Simulation summary

## K2MnBr5 (Cmcm)
r2SCAN+rVV10 results
volume: 32.0 Å³/atom

## Al$_5$Ti$_2$Sc (I4/mmm)
isotropic Eliashberg theory in r2SCAN results
superconducting temperature by isotropic Eliashberg theory in r2SCAN, with any correction for spin-orbit coupling: 0.0 K

## Ta$_3$KS$_6$ (P$\bar{6}$2m)
DFT (PBEsol) results
energy of formation: -1.29 eV/atom

## Pt$_2$MoSi$_3$ (Pmc2$_1$)
r2SCAN meta-GGA results
plasma energy in r2SCAN: 3.62 eV
resistivity at 300 K of a square wire 8 nm wide in r2SCAN: 29.4 μΩ cm
phonon-limited resistivity at 77 K by Ziman's formula in r2SCAN: 3.21 μΩ cm
Drude lifetime of the electrons at 300 K in r2SCAN: 17.1 fs
rise of the phonon-limited resistivity with temperature at 300 K in r2SCAN: 0.378 % per K
ratio of the highest to the lowest resistivity by direction in r2SCAN: 2.71

## wurtzite-kesterite ZnAg$_2$SiS$_4$
HSE06 hybrid DFT results
theoretical band gap: 2.93 eV
measured: optical gap = 3.28 eV

## Cu2HgGeTe4 (I-4), temperature: 300
r2SCAN+rVV10 results
share of the heat-carrying phonons' scattering that is by four-phonon collisions at 300 K by the Boltzmann equation in r2SCAN: 18.8 %
free path beyond which half of the heat is carried at 300 K by the Boltzmann equation in r2SCAN: 74.5 nm

## L12 Ir$_3$Ti (Pm$\bar{3}$m), start: PBEsol
G0W0 from PBEsol results
lifetime of electrons at 2 eV by G0W0 from PBEsol: 14.7 fs
inelastic mean free path of electrons at 2 eV by G0W0 from PBEsol: 4.5 nm
lifetime of holes at 2 eV by G0W0 from PBEsol: 5.1 fs
inelastic mean free path of holes at 2 eV by G0W0 from PBEsol: 1.9 nm
inelastic mean free path of electrons at 5 eV by G0W0 from PBEsol: 1.2 nm

## VHfO$_4$ (P2/c), double counting: following, bands: r2scan, kelvin: 600, wavelength: 633
r2SCAN+DMFT at 600 K with no U on the anions, paramagnetic, at long wavelengths results
long-wave refractive index by DMFT: 2.503

## Os$_3$W (P6$_3$/mmc)
r2SCAN meta-GGA results
energy of formation: -0.05 eV/atom

## AlSiCN (Pmc2$_1$)
r2SCAN meta-GGA results
shear modulus: 151 GPa
Young's modulus: 366 GPa

## AcHf2N3 (P-3m1), (01-12) surface
r2SCAN meta-GGA results
surface energy: 1.20 J/m2

## MoPt2 (Immm), (110) surface
r2SCAN+rVV10 results
surface energy: 2.55 J/m2

## BiNdO$_3$ (R3c), temperature: 300
Boltzmann equation in PBEsol results
mean lattice thermal conductivity at 300 K by the Boltzmann equation in PBEsol: 2.83 W/(m K)
lattice thermal conductivity in its worst direction at 300 K by the Boltzmann equation in PBEsol: 2.61 W/(m K)
ratio of the best direction's lattice thermal conductivity to the worst's at 300 K by the Boltzmann equation in PBEsol: 1.13
mean width of the phonons, as a share of their frequency, at 300 K by the Boltzmann equation in PBEsol: 4.93 %
share of the lattice thermal conductivity that is tunnelling between modes at 300 K by the Boltzmann equation in PBEsol: 15.69 %

## BiPd$_4$Mg$_3$ (R$\bar{3}$m)
r2SCAN meta-GGA results
redness a* less yellowness b*: -0.8

## ZrCuSiAs-type ZnLaAsO (P4/nmm)
r2SCAN meta-GGA results
density: 6.44 g/cm³
energy above competing phases: -132 meV/atom
cohesive energy: 4.86 eV/atom

## Zr$_4$BaTe$_8$ (P$\bar{3}$m1), spin-orbit: if heavy
the bands' velocities (r2SCAN, with PBEsol's spin-orbit correction) results
plasma energy in r2SCAN, with any correction for spin-orbit coupling: 2.48 eV